Simulation summary

[DFT-HSE06] ZnCuAg₂ [P4mm], same cell size and shape as Ir₂CuZn: D(E) averaged from about 0.2 eV below to about 0.2 eV above EF = 0.225 states/eV per atom
[MACE-MPA-0 (machine-learned potential)] Al2Ga3P3Se3 [Pm]: ΔEf = -0.60 eV atom⁻¹
[SCAN] MoTiNb₂ [F4̄3m]: atomic volume = 16.9 A^3/atom
[MACE-MPA-0 (machine-learned potential)] ZnSr₂BaTe₄ [P2/m] (remark: without LO-TO splitting): highest-frequency Γ mode without LO–TO splitting = 153 1/cm
[PET-OMAD-S (machine-learned potential)] Cd₂K₂STe₂ [C2/m]: shear modulus (VRH average) = 6.81 GPa, VRH Young's modulus = 18.19 GPa, Voigt-Reuss-Hill Poisson ratio ν_VRH = 0.336, aggregate compressional wave velocity VP = 2.530 km/s, transverse acoustic velocity vT in polycrystalline form = 1.257 km/s, Debye temperature ΘD from the average sound velocity = 131.6 K
[HSE06+D3(BJ)] GaInSe₂I₂ [Cm], (010) in-plane biaxial strain of +1.5%, no out-of-plane cell relaxation: calculated min. direct gap = 2.028 eV, ΔE vs. the undeformed cell = 1.725 meV/atom, average of the two in-plane principal stresses (tension taken as positive) = 0.558 GPa
[DFT-HSE06] Si2CGe [I-42d], -1.5% biaxial strain in the (001) plane: calculated min. direct gap = 1.292 eV
[DFT-r2SCAN] GaCd₂NaSeS₃ [Cm]: atomic volume = 25.0 A^3/atom
[DFT-PBEsol] HgZn₃Ti₄ [I4/mmm]: atomic volume = 15.7 A^3/atom
[DFT (LDA)] rock-salt GaN [Fm-3m], +4.5% biaxial strain in the (110) plane: lowest zone-center optical phonon frequency (negative if imaginary) = -162.2 1/cm
[SG4] ZrAg₂RbKTe₄ [P2]: effective mass of electrons = 0.52 m_0
[DFT-r2SCAN] AlGa₅N₂P₄ [P3m1], ε_biax = +1.6% in the (112̄0) plane: a-axis length = 3.683 Å, lattice parameter c = 18.20 Å, volumetric mass density = 4.153 g/cm^3, ⟨dNN⟩ = 2.172 Å, d_min(P–first shell) = 2.298 Å, d_max from P to its first coordination shell = 2.389 Å